Relaxed structures from a DFT study of Ru at the Σ7 (111) twist grain boundary in fcc Cu

They can include metastable forms and reference structures, such as a clean host or a free molecule. Learned potentials proposed many of the starting structures, and made any amorphous part.

A periodic cell (Cu272Ru), relaxed in r2SCAN with the first 42 atoms held:
273
Lattice="10.0342 5.7932 0 -10.0342 5.7932 0 0.9193 1.8469 27.0566" pbc="T T T"
Cu -2.649 2.04 0.041
Cu -4.966 2.892 0.038
Cu 1.723 2.892 0.038
Cu -0.711 3.716 0.015
Cu 5.978 3.716 0.015
Cu -7.898 6.226 0.034
Cu -1.209 6.226 0.034
Cu 5.481 6.226 0.034
Cu -5.994 7.833 0.041
Cu 0.696 7.833 0.041
Cu -1.621 8.685 0.038
Cu 2.634 9.509 0.015
Cu -0.296 1.278 0.087
Cu -3.052 4.601 0.088
Cu 3.637 4.601 0.088
Cu -5.489 5.315 0.107
Cu 1.201 5.315 0.107
Cu 7.89 5.315 0.107
Cu -3.64 7.071 0.087
Cu 3.049 7.071 0.087
Cu 0.293 10.394 0.088
Cu 1.228 2.668 24.914
Cu -2.705 5.989 24.91
Cu 3.984 5.988 24.91
Cu -4.551 7.746 24.891
Cu 2.138 7.746 24.891
Cu 8.828 7.746 24.891
Cu -2.117 8.461 24.914
Cu 4.572 8.461 24.914
Cu 0.64 11.782 24.91
Cu 3.565 3.552 24.982
Cu -0.69 4.374 24.962
Cu -5.063 5.232 24.956
Cu 1.626 5.232 24.956
Cu -6.964 6.836 24.963
Cu -0.274 6.836 24.963
Cu 6.415 6.836 24.963
Cu 0.22 9.345 24.982
Cu 6.91 9.345 24.982
Cu -4.034 10.167 24.962
Cu 2.655 10.167 24.962
Cu -1.718 11.024 24.956
Cu 2.635 1.785 2.119
Cu 0.253 2.63 2.11
Cu -2.136 3.433 2.108
Cu 4.554 3.434 2.109
Cu -4.519 4.264 2.133
Cu 2.17 4.263 2.133
Cu -6.937 5.095 2.114
Cu -0.248 5.096 2.114
Cu 6.442 5.095 2.115
Cu -9.313 5.941 2.13
Cu -2.623 5.941 2.13
Cu 4.067 5.941 2.13
Cu -5.019 6.748 2.132
Cu 1.671 6.748 2.132
Cu 8.36 6.748 2.133
Cu -0.709 7.578 2.119
Cu 5.981 7.577 2.12
Cu -3.091 8.423 2.111
Cu 3.599 8.423 2.11
Cu 1.209 9.226 2.108
Cu -1.174 10.057 2.133
Cu 1.203 1.512 4.181
Cu -1.182 2.335 4.18
Cu -3.569 3.159 4.182
Cu 3.12 3.158 4.183
Cu -5.963 3.992 4.181
Cu 0.724 3.994 4.18
Cu -1.667 4.816 4.178
Cu 5.023 4.817 4.181
Cu -4.051 5.645 4.188
Cu 2.638 5.642 4.188
Cu 9.327 5.645 4.19
Cu -6.445 6.47 4.183
Cu 0.247 6.471 4.182
Cu 6.936 6.469 4.185
Cu -2.14 7.306 4.181
Cu 4.55 7.305 4.182
Cu -4.527 8.128 4.179
Cu 2.163 8.129 4.178
Cu -0.225 8.952 4.184
Cu -2.618 9.786 4.182
Cu 1.679 10.609 4.177
Cu -0.229 1.228 6.246
Cu 1.679 2.883 6.24
Cu -0.711 3.712 6.244
Cu -3.097 4.536 6.243
Cu 3.594 4.533 6.247
Cu -5.484 5.365 6.245
Cu 1.206 5.364 6.247
Cu 7.895 5.364 6.249
Cu -7.876 6.193 6.239
Cu -1.184 6.194 6.237
Cu 5.505 6.193 6.246
Cu -3.573 7.023 6.242
Cu 3.117 7.019 6.239
Cu -5.962 7.846 6.244
Cu 0.73 7.847 6.246
Cu 7.417 7.846 6.247
Cu -1.663 8.676 6.247
Cu 5.028 8.675 6.244
Cu -4.052 9.503 6.244
Cu 2.637 9.504 6.241
Cu 0.249 10.328 6.245
Cu 0.24 2.607 8.304
Cu -2.147 3.43 8.313
Cu 4.548 3.425 8.313
Cu -4.529 4.252 8.304
Cu 2.16 4.25 8.307
Cu -6.917 5.087 8.3
Cu -0.225 5.088 8.302
Cu 6.465 5.086 8.307
Cu -2.615 5.913 8.296
Cu 4.072 5.909 8.301
Cu -5.002 6.742 8.305
Cu 1.689 6.739 8.308
Cu 8.376 6.74 8.311
Cu -7.398 7.568 8.302
Cu -0.702 7.566 8.305
Cu 5.982 7.566 8.313
Cu -3.1 8.397 8.31
Cu 3.589 8.394 8.3
Cu 1.205 9.222 8.311
Cu -1.183 10.046 8.31
Cu 0.729 11.706 8.303
Cu 1.184 1.509 10.35
Cu -2.135 7.301 10.35
Cu -1.197 2.335 10.383
Cu -3.583 3.139 10.389
Cu 3.11 3.135 10.384
Cu 0.728 3.983 10.37
Cu -1.644 4.812 10.354
Cu 5.038 4.803 10.36
Cu -4.035 5.624 10.351
Cu 2.644 5.612 10.36
Cu -6.431 6.469 10.362
Cu 0.274 6.464 10.37
Cu 6.959 6.463 10.376
Cu 4.541 7.285 10.357
Cu -4.533 8.121 10.387
Cu 2.159 8.117 10.381
Cu -0.225 8.933 10.381
Cu -2.616 9.775 10.374
Cu 4.069 9.762 10.357
Cu 1.695 10.6 10.359
Cu -0.7 11.411 10.364
Cu -3.009 4.493 12.411
Cu 3.659 4.49 12.414
Cu -1.157 6.244 12.382
Cu 5.518 6.224 12.383
Cu -7.896 6.259 12.373
Cu 3.074 6.944 12.408
Cu -3.564 6.983 12.401
Cu 9.752 6.969 12.403
Cu 0.315 10.292 12.414
Cu 1.64 2.883 12.456
Cu -0.676 3.72 12.451
Ru -5.459 5.341 12.49
Cu 1.228 5.334 12.461
Cu 7.92 5.338 12.465
Cu 0.728 7.845 12.479
Cu 7.407 7.846 12.482
Cu -5.959 7.856 12.495
Cu 4.973 8.634 12.466
Cu -1.691 8.684 12.453
Cu -4.02 9.513 12.457
Cu 2.648 9.492 12.459
Cu 0.265 1.64 14.646
Cu 2.621 2.408 14.609
Cu -1.749 3.255 14.588
Cu 0.682 4.076 14.572
Cu -3.691 4.961 14.629
Cu 3.017 4.961 14.635
Cu 1.168 6.578 14.592
Cu 7.868 6.584 14.594
Cu -0.726 8.183 14.602
Cu 5.969 8.187 14.611
Cu 1.585 9.043 14.598
Cu -5.096 9.066 14.597
Cu 4.014 9.847 14.612
Cu -2.658 9.873 14.574
Cu -0.321 10.753 14.64
Cu 2.124 11.467 14.649
Cu -1.251 5.676 14.661
Cu 5.45 5.686 14.667
Cu -5.522 6.613 14.65
Cu -3.093 7.439 14.658
Cu 3.597 7.427 14.655
Cu -0.278 2.996 16.669
Cu 2.11 3.801 16.67
Cu -2.201 4.629 16.688
Cu 4.492 4.635 16.698
Cu -6.47 5.46 16.69
Cu 0.216 5.461 16.673
Cu 6.912 5.464 16.676
Cu -4.088 6.305 16.702
Cu 2.594 6.302 16.69
Cu 9.29 6.305 16.688
Cu -8.383 7.112 16.69
Cu -1.697 7.115 16.693
Cu 4.993 7.118 16.697
Cu 0.685 7.943 16.682
Cu 7.378 7.946 16.678
Cu -6.004 7.956 16.701
Cu -3.625 8.792 16.674
Cu 3.064 8.782 16.688
Cu -1.232 9.594 16.669
Cu 5.458 9.591 16.681
Cu 1.152 10.424 16.691
Cu 1.165 2.709 18.741
Cu -0.745 4.365 18.744
Cu 5.945 4.367 18.746
Cu 1.646 5.191 18.743
Cu -0.266 6.844 18.747
Cu 6.426 6.846 18.749
Cu 8.812 7.679 18.741
Cu -2.18 8.503 18.743
Cu 0.207 9.326 18.748
Cu -1.695 10.985 18.743
Cu -3.136 3.533 18.751
Cu 3.55 3.539 18.758
Cu -5.041 5.191 18.751
Cu -2.654 6.018 18.754
Cu 4.032 6.022 18.753
Cu -6.955 6.845 18.754
Cu -4.566 7.681 18.753
Cu 2.119 7.675 18.752
Cu 4.509 8.503 18.751
Cu 2.599 10.158 18.752
Cu 0.689 11.811 18.752
Cu -1.7 3.261 20.812
Cu 0.693 4.094 20.807
Cu -3.608 4.917 20.817
Cu 3.08 4.921 20.818
Cu -1.222 5.74 20.813
Cu 5.468 5.741 20.813
Cu -5.525 6.577 20.813
Cu 1.162 6.574 20.812
Cu 7.855 6.575 20.808
Cu -3.133 7.401 20.807
Cu 3.556 7.402 20.81
Cu 10.244 7.402 20.805
Cu -7.438 8.229 20.816
Cu -0.748 8.228 20.814
Cu 5.942 8.23 20.816
Cu -5.045 9.055 20.816
Cu 1.643 9.054 20.815
Cu -2.65 9.888 20.808
Cu 4.038 9.888 20.813
Cu -0.265 10.709 20.815
Cu 2.122 11.535 20.815
Cu -0.249 2.998 22.862
Cu 2.133 3.828 22.888
Cu -2.166 4.63 22.886
Cu 4.523 4.631 22.887
Cu 0.214 5.475 22.878
Cu 6.905 5.476 22.877
Cu -4.094 6.306 22.866
Cu 2.595 6.306 22.866
Cu -8.389 7.114 22.868
Cu -1.699 7.114 22.868
Cu 4.991 7.114 22.868
Cu -6.012 7.958 22.884
Cu 0.677 7.958 22.883
Cu 7.368 7.958 22.881
Cu -3.593 8.791 22.862
Cu 3.096 8.791 22.864
Cu -1.212 9.62 22.889
Cu 5.478 9.621 22.89
Cu 1.178 10.423 22.886
Cu 3.559 11.27 22.879
Cu -0.749 12.098 22.864

A periodic cell (Cu272Ru), relaxed in r2SCAN with the first 42 atoms held:
273
Lattice="10.0342 5.7932 0 -10.0342 5.7932 0 0.9193 1.8469 27.0566" pbc="T T T"
Cu -2.649 2.04 0.041
Cu -4.966 2.892 0.038
Cu 1.723 2.892 0.038
Cu -0.711 3.716 0.015
Cu 5.978 3.716 0.015
Cu -7.898 6.226 0.034
Cu -1.209 6.226 0.034
Cu 5.481 6.226 0.034
Cu -5.994 7.833 0.041
Cu 0.696 7.833 0.041
Cu -1.621 8.685 0.038
Cu 2.634 9.509 0.015
Cu -0.296 1.278 0.087
Cu -3.052 4.601 0.088
Cu 3.637 4.601 0.088
Cu -5.489 5.315 0.107
Cu 1.201 5.315 0.107
Cu 7.89 5.315 0.107
Cu -3.64 7.071 0.087
Cu 3.049 7.071 0.087
Cu 0.293 10.394 0.088
Cu 1.228 2.668 24.914
Cu -2.705 5.989 24.91
Cu 3.984 5.988 24.91
Cu -4.551 7.746 24.891
Cu 2.138 7.746 24.891
Cu 8.828 7.746 24.891
Cu -2.117 8.461 24.914
Cu 4.572 8.461 24.914
Cu 0.64 11.782 24.91
Cu 3.565 3.552 24.982
Cu -0.69 4.374 24.962
Cu -5.063 5.232 24.956
Cu 1.626 5.232 24.956
Cu -6.964 6.836 24.963
Cu -0.274 6.836 24.963
Cu 6.415 6.836 24.963
Cu 0.22 9.345 24.982
Cu 6.91 9.345 24.982
Cu -4.034 10.167 24.962
Cu 2.655 10.167 24.962
Cu -1.718 11.024 24.956
Cu 2.631 1.786 2.119
Cu 0.249 2.631 2.111
Cu -2.14 3.434 2.108
Cu 4.549 3.434 2.108
Cu -4.522 4.265 2.134
Cu 2.166 4.264 2.134
Cu -6.941 5.097 2.114
Cu -0.251 5.096 2.115
Cu 6.437 5.096 2.115
Cu -9.317 5.942 2.13
Cu -2.627 5.942 2.129
Cu 4.062 5.942 2.129
Cu -5.024 6.749 2.133
Cu 1.666 6.749 2.132
Cu 8.356 6.75 2.133
Cu -0.714 7.579 2.118
Cu 5.976 7.578 2.119
Cu -3.096 8.424 2.11
Cu 3.594 8.425 2.11
Cu 1.205 9.228 2.108
Cu -1.178 10.058 2.133
Cu 1.196 1.514 4.182
Cu -1.191 2.338 4.181
Cu -3.579 3.158 4.182
Cu 3.111 3.161 4.184
Cu -5.971 3.996 4.181
Cu 0.718 3.994 4.183
Cu -1.674 4.818 4.178
Cu 5.014 4.817 4.178
Cu -4.059 5.648 4.188
Cu 2.629 5.647 4.19
Cu 9.319 5.647 4.188
Cu -6.453 6.472 4.184
Cu 0.237 6.473 4.183
Cu 6.926 6.471 4.183
Cu -2.149 7.307 4.182
Cu 4.538 7.308 4.18
Cu -4.536 8.131 4.178
Cu 2.154 8.131 4.18
Cu -0.233 8.954 4.183
Cu -2.627 9.788 4.18
Cu 1.67 10.612 4.178
Cu -0.241 1.231 6.245
Cu 1.67 2.885 6.246
Cu -0.72 3.714 6.246
Cu -3.109 4.536 6.24
Cu 3.58 4.538 6.247
Cu -5.495 5.37 6.247
Cu 1.192 5.368 6.249
Cu 7.881 5.368 6.245
Cu -7.889 6.196 6.245
Cu -1.198 6.194 6.241
Cu 5.488 6.196 6.238
Cu -3.586 7.025 6.243
Cu 3.101 7.026 6.247
Cu -5.974 7.85 6.246
Cu 0.715 7.849 6.245
Cu 7.404 7.847 6.247
Cu -1.675 8.678 6.243
Cu 5.013 8.678 6.244
Cu -4.066 9.507 6.241
Cu 2.625 9.509 6.24
Cu 0.236 10.332 6.243
Cu 0.229 2.608 8.308
Cu -2.16 3.429 8.307
Cu 4.532 3.434 8.312
Cu -4.546 4.255 8.304
Cu 2.143 4.255 8.308
Cu -6.928 5.094 8.303
Cu -0.243 5.093 8.31
Cu 6.444 5.094 8.299
Cu -2.636 5.913 8.295
Cu 4.051 5.916 8.301
Cu -5.018 6.748 8.313
Cu 1.666 6.747 8.315
Cu 8.357 6.743 8.311
Cu -7.412 7.569 8.309
Cu -0.722 7.568 8.305
Cu 5.963 7.568 8.306
Cu -3.117 8.403 8.303
Cu 3.571 8.404 8.305
Cu 1.187 9.226 8.306
Cu -1.2 10.05 8.302
Cu 0.709 11.707 8.304
Cu -2.171 7.288 10.348
Cu 1.174 1.505 10.359
Cu -1.21 2.329 10.383
Cu -3.601 3.137 10.376
Cu 3.091 3.139 10.38
Cu 0.71 3.984 10.374
Cu -1.672 4.8 10.352
Cu 5.01 4.82 10.358
Cu -4.067 5.617 10.356
Cu 2.616 5.626 10.362
Cu -6.435 6.472 10.377
Cu 0.245 6.469 10.383
Cu 6.928 6.471 10.374
Cu 4.513 7.302 10.355
Cu -4.55 8.134 10.388
Cu 2.135 8.133 10.385
Cu -0.245 8.939 10.371
Cu -2.644 9.788 10.358
Cu 4.056 9.779 10.369
Cu 1.685 10.615 10.351
Cu -0.725 11.416 10.362
Cu -3.063 4.481 12.404
Cu 3.615 4.5 12.403
Cu -1.211 6.198 12.385
Cu -7.879 6.256 12.388
Cu 5.472 6.26 12.39
Cu -3.651 6.951 12.403
Cu 3.046 6.966 12.409
Cu 9.747 6.963 12.408
Cu 0.321 10.308 12.396
Cu 1.62 2.879 12.459
Cu -0.697 3.714 12.451
Cu -5.488 5.337 12.458
Cu 1.197 5.339 12.464
Cu 7.88 5.371 12.462
Cu 0.714 7.844 12.497
Cu -5.977 7.857 12.482
Cu 7.397 7.851 12.48
Ru -1.72 8.673 12.494
Cu 4.962 8.674 12.457
Cu 2.651 9.522 12.454
Cu -4.073 9.554 12.461
Cu 0.28 1.631 14.647
Cu 2.639 2.388 14.599
Cu -1.733 3.255 14.592
Cu 0.702 4.069 14.573
Cu 3.047 4.95 14.644
Cu -3.646 4.96 14.637
Cu -5.493 6.578 14.59
Cu 1.215 6.573 14.6
Cu 7.889 6.59 14.599
Cu -3.048 7.441 14.634
Cu 3.632 7.429 14.643
Cu 5.986 8.192 14.598
Cu -5.08 9.041 14.601
Cu 1.626 9.039 14.602
Cu -2.654 9.882 14.6
Cu 4.046 9.867 14.572
Cu -0.317 10.728 14.627
Cu -1.21 5.678 14.673
Cu 5.472 5.679 14.669
Cu -0.67 8.171 14.669
Cu 2.122 11.462 14.662
Cu -0.261 2.992 16.671
Cu 2.129 3.794 16.669
Cu -2.178 4.626 16.694
Cu 4.514 4.624 16.696
Cu -6.452 5.457 16.674
Cu 0.241 5.46 16.678
Cu 6.926 5.461 16.685
Cu -4.072 6.305 16.681
Cu 2.622 6.301 16.692
Cu 9.307 6.297 16.685
Cu -8.369 7.11 16.693
Cu -1.681 7.107 16.71
Cu 5.013 7.115 16.695
Cu -5.988 7.937 16.678
Cu 0.717 7.936 16.708
Cu 7.393 7.941 16.681
Cu -3.608 8.783 16.678
Cu 3.087 8.786 16.673
Cu -1.216 9.59 16.684
Cu 5.475 9.592 16.667
Cu 1.163 10.418 16.693
Cu 1.177 2.706 18.741
Cu -3.124 3.531 18.748
Cu 3.566 3.529 18.749
Cu -0.73 4.363 18.746
Cu -5.028 5.188 18.742
Cu 1.663 5.188 18.744
Cu -6.941 6.84 18.746
Cu -4.555 7.674 18.746
Cu 8.826 7.675 18.743
Cu 4.524 8.502 18.742
Cu 2.613 10.156 18.746
Cu -1.682 10.984 18.748
Cu 5.96 4.362 18.751
Cu -2.645 6.014 18.755
Cu 4.051 6.015 18.752
Cu -0.251 6.84 18.758
Cu 6.439 6.844 18.753
Cu 2.143 7.674 18.756
Cu -2.168 8.5 18.75
Cu 0.222 9.324 18.756
Cu 0.703 11.81 18.753
Cu -1.691 3.258 20.812
Cu 0.704 4.091 20.808
Cu -3.6 4.914 20.816
Cu 3.091 4.914 20.816
Cu -1.213 5.738 20.815
Cu 5.478 5.739 20.815
Cu -5.516 6.572 20.809
Cu 1.175 6.573 20.813
Cu 7.865 6.574 20.811
Cu -3.125 7.399 20.807
Cu 3.57 7.398 20.809
Cu 10.255 7.4 20.806
Cu -7.429 8.226 20.812
Cu -0.739 8.227 20.819
Cu 5.951 8.229 20.815
Cu -5.035 9.051 20.813
Cu 1.654 9.052 20.816
Cu -2.641 9.886 20.812
Cu 4.048 9.885 20.809
Cu -0.254 10.709 20.817
Cu 2.134 11.532 20.813
Cu -0.243 2.997 22.863
Cu 2.138 3.826 22.889
Cu -2.162 4.629 22.886
Cu 4.528 4.629 22.887
Cu 0.22 5.474 22.876
Cu 6.909 5.475 22.877
Cu -4.09 6.304 22.864
Cu 2.601 6.304 22.865
Cu -8.383 7.113 22.867
Cu -1.694 7.113 22.869
Cu 4.997 7.113 22.87
Cu -6.007 7.957 22.88
Cu 0.683 7.957 22.884
Cu 7.372 7.957 22.882
Cu -3.588 8.789 22.864
Cu 3.102 8.789 22.862
Cu -1.206 9.62 22.891
Cu 5.483 9.62 22.89
Cu 1.184 10.423 22.887
Cu 3.564 11.268 22.878
Cu -0.744 12.098 22.864

A periodic cell (Cu272Ru), relaxed in r2SCAN with the first 42 atoms held:
273
Lattice="10.0342 5.7932 0 -10.0342 5.7932 0 0.9193 1.8469 27.0566" pbc="T T T"
Cu -2.649 2.04 0.041
Cu -4.966 2.892 0.038
Cu 1.723 2.892 0.038
Cu -0.711 3.716 0.015
Cu 5.978 3.716 0.015
Cu -7.898 6.226 0.034
Cu -1.209 6.226 0.034
Cu 5.481 6.226 0.034
Cu -5.994 7.833 0.041
Cu 0.696 7.833 0.041
Cu -1.621 8.685 0.038
Cu 2.634 9.509 0.015
Cu -0.296 1.278 0.087
Cu -3.052 4.601 0.088
Cu 3.637 4.601 0.088
Cu -5.489 5.315 0.107
Cu 1.201 5.315 0.107
Cu 7.89 5.315 0.107
Cu -3.64 7.071 0.087
Cu 3.049 7.071 0.087
Cu 0.293 10.394 0.088
Cu 1.228 2.668 24.914
Cu -2.705 5.989 24.91
Cu 3.984 5.988 24.91
Cu -4.551 7.746 24.891
Cu 2.138 7.746 24.891
Cu 8.828 7.746 24.891
Cu -2.117 8.461 24.914
Cu 4.572 8.461 24.914
Cu 0.64 11.782 24.91
Cu 3.565 3.552 24.982
Cu -0.69 4.374 24.962
Cu -5.063 5.232 24.956
Cu 1.626 5.232 24.956
Cu -6.964 6.836 24.963
Cu -0.274 6.836 24.963
Cu 6.415 6.836 24.963
Cu 0.22 9.345 24.982
Cu 6.91 9.345 24.982
Cu -4.034 10.167 24.962
Cu 2.655 10.167 24.962
Cu -1.718 11.024 24.956
Cu 2.636 1.784 2.119
Cu 0.254 2.63 2.111
Cu -2.135 3.433 2.108
Cu 4.555 3.433 2.107
Cu -4.517 4.263 2.132
Cu 2.172 4.264 2.134
Cu -6.936 5.096 2.115
Cu -0.246 5.096 2.114
Cu 6.443 5.095 2.116
Cu -9.312 5.941 2.13
Cu -2.622 5.941 2.13
Cu 4.067 5.94 2.129
Cu -5.018 6.749 2.133
Cu 1.672 6.748 2.132
Cu 8.36 6.748 2.132
Cu -0.708 7.578 2.119
Cu 5.981 7.578 2.119
Cu -3.09 8.424 2.11
Cu 3.6 8.422 2.111
Cu 1.21 9.226 2.106
Cu -1.173 10.057 2.135
Cu 1.205 1.512 4.183
Cu -1.181 2.335 4.179
Cu -3.567 3.159 4.183
Cu 3.122 3.158 4.183
Cu -5.961 3.993 4.18
Cu 0.728 3.992 4.182
Cu -1.663 4.816 4.178
Cu 5.025 4.815 4.18
Cu -4.049 5.645 4.188
Cu 2.64 5.644 4.19
Cu 9.328 5.646 4.189
Cu -6.443 6.471 4.185
Cu 0.248 6.47 4.183
Cu 6.936 6.47 4.184
Cu -2.139 7.306 4.182
Cu 4.551 7.304 4.182
Cu -4.525 8.129 4.18
Cu 2.164 8.128 4.177
Cu -0.223 8.952 4.182
Cu -2.618 9.786 4.184
Cu 1.68 10.609 4.178
Cu -0.227 1.229 6.246
Cu 1.685 2.882 6.247
Cu -0.705 3.709 6.244
Cu -3.09 4.537 6.243
Cu 3.596 4.534 6.247
Cu -5.481 5.366 6.245
Cu 1.208 5.365 6.248
Cu 7.896 5.366 6.249
Cu -7.873 6.193 6.242
Cu -1.182 6.193 6.241
Cu 5.507 6.192 6.244
Cu -3.57 7.022 6.246
Cu 3.119 7.021 6.243
Cu -5.959 7.847 6.247
Cu 0.731 7.846 6.244
Cu 7.419 7.847 6.248
Cu -1.659 8.677 6.244
Cu 5.03 8.675 6.243
Cu -4.051 9.505 6.247
Cu 2.64 9.504 6.24
Cu 0.25 10.329 6.244
Cu 0.248 2.604 8.309
Cu -2.138 3.427 8.312
Cu 4.55 3.429 8.313
Cu -4.52 4.255 8.299
Cu 2.164 4.253 8.312
Cu -6.911 5.089 8.298
Cu -0.224 5.084 8.302
Cu 6.466 5.088 8.31
Cu -2.611 5.913 8.302
Cu 4.073 5.912 8.302
Cu -4.999 6.741 8.312
Cu 1.689 6.74 8.308
Cu 8.377 6.741 8.314
Cu -7.392 7.565 8.309
Cu -0.703 7.565 8.303
Cu 5.984 7.566 8.31
Cu -3.096 8.4 8.308
Cu 3.593 8.398 8.301
Cu 1.204 9.222 8.304
Cu -1.183 10.047 8.308
Cu 0.727 11.707 8.3
Cu 4.089 9.778 10.349
Cu 1.696 10.605 10.345
Cu 1.199 1.5 10.36
Cu -1.183 2.328 10.387
Cu -3.572 3.136 10.38
Cu 3.116 3.136 10.382
Cu 0.732 3.979 10.373
Cu -1.646 4.805 10.36
Cu 5.041 4.81 10.361
Cu -4.036 5.618 10.36
Cu 2.647 5.621 10.368
Cu -6.415 6.46 10.375
Cu 0.268 6.458 10.366
Cu 6.959 6.464 10.379
Cu -2.143 7.295 10.356
Cu 4.54 7.294 10.361
Cu -4.529 8.125 10.383
Cu 2.159 8.122 10.369
Cu -0.232 8.931 10.373
Cu -2.613 9.777 10.375
Cu -0.697 11.408 10.369
Cu -3.021 4.489 12.416
Cu 3.662 4.493 12.411
Cu -7.856 6.235 12.38
Cu -1.174 6.235 12.383
Cu 5.509 6.246 12.39
Cu -3.603 6.961 12.403
Cu 3.066 6.973 12.42
Cu 9.771 6.951 12.409
Cu -1.707 8.671 12.446
Cu 4.999 8.672 12.446
Cu 2.699 9.526 12.39
Cu 0.33 10.272 12.419
Cu 1.64 2.869 12.456
Cu -0.676 3.716 12.456
Cu -5.44 5.34 12.455
Cu 1.234 5.324 12.457
Cu 7.92 5.337 12.465
Cu -5.957 7.847 12.479
Cu 0.722 7.828 12.45
Cu 7.421 7.844 12.479
Cu -4.022 9.519 12.454
Cu 2.627 2.417 14.604
Cu -1.75 3.255 14.591
Cu 0.683 4.077 14.573
Cu -3.672 4.958 14.635
Cu 3.025 4.966 14.634
Cu -5.521 6.584 14.59
Cu 1.16 6.557 14.59
Cu 7.859 6.586 14.596
Cu -0.751 8.163 14.593
Cu 5.974 8.193 14.601
Cu -5.095 9.052 14.588
Ru 1.601 9.053 14.562
Cu -2.658 9.864 14.571
Cu 4.037 9.876 14.557
Cu -0.336 10.769 14.637
Cu 0.25 1.658 14.652
Cu -1.255 5.67 14.664
Cu 5.461 5.674 14.668
Cu -3.108 7.434 14.652
Cu 3.631 7.42 14.662
Cu 2.098 11.526 14.67
Cu -0.281 3.003 16.677
Cu 2.111 3.811 16.668
Cu -2.202 4.628 16.697
Cu 4.492 4.632 16.693
Cu -6.471 5.463 16.671
Cu 0.213 5.461 16.677
Cu 6.917 5.46 16.677
Cu -4.097 6.303 16.689
Cu 2.595 6.307 16.688
Cu 9.287 6.312 16.693
Cu -8.387 7.132 16.702
Cu -1.706 7.112 16.696
Cu 5.004 7.111 16.701
Cu -6.003 7.946 16.679
Cu 0.676 7.937 16.695
Cu 7.377 7.946 16.683
Cu -3.624 8.793 16.673
Cu 3.075 8.787 16.686
Cu -1.23 9.592 16.662
Cu 5.455 9.593 16.667
Cu 1.148 10.436 16.705
Cu 1.163 2.715 18.745
Cu 3.551 3.534 18.748
Cu -0.748 4.368 18.748
Cu 5.944 4.367 18.745
Cu -5.045 5.191 18.74
Cu 1.646 5.195 18.743
Cu 4.031 6.022 18.75
Cu -6.955 6.844 18.746
Cu -4.569 7.68 18.745
Cu 8.812 7.68 18.749
Cu -2.18 8.504 18.74
Cu 4.511 8.504 18.749
Cu -1.695 10.983 18.741
Cu -3.141 3.533 18.75
Cu -2.659 6.019 18.753
Cu -0.269 6.842 18.755
Cu 6.427 6.844 18.752
Cu 2.121 7.678 18.751
Cu 0.205 9.327 18.753
Cu 2.6 10.161 18.751
Cu 0.688 11.816 18.758
Cu -1.702 3.261 20.813
Cu 0.693 4.096 20.808
Cu -3.611 4.917 20.814
Cu 3.081 4.917 20.815
Cu -1.225 5.74 20.818
Cu 5.466 5.742 20.811
Cu -5.524 6.576 20.81
Cu 1.164 6.576 20.812
Cu 7.856 6.574 20.809
Cu -3.133 7.402 20.804
Cu 3.556 7.401 20.808
Cu 10.246 7.404 20.811
Cu -7.437 8.228 20.812
Cu -0.749 8.229 20.817
Cu 5.942 8.227 20.819
Cu -5.045 9.055 20.811
Cu 1.644 9.055 20.815
Cu -2.652 9.887 20.808
Cu 4.038 9.888 20.811
Cu -0.264 10.71 20.817
Cu 2.123 11.536 20.815
Cu -0.249 3 22.863
Cu 2.133 3.827 22.887
Cu -2.169 4.629 22.887
Cu 4.523 4.63 22.886
Cu 0.215 5.476 22.878
Cu 6.903 5.476 22.876
Cu -4.093 6.306 22.863
Cu 2.596 6.306 22.865
Cu -8.388 7.115 22.869
Cu -1.7 7.114 22.869
Cu 4.99 7.113 22.869
Cu -6.011 7.959 22.882
Cu 0.677 7.958 22.883
Cu 7.368 7.957 22.883
Cu -3.594 8.791 22.862
Cu 3.096 8.791 22.863
Cu -1.212 9.621 22.889
Cu 5.477 9.621 22.889
Cu 1.178 10.424 22.887
Cu 3.559 11.269 22.878
Cu -0.749 12.098 22.865
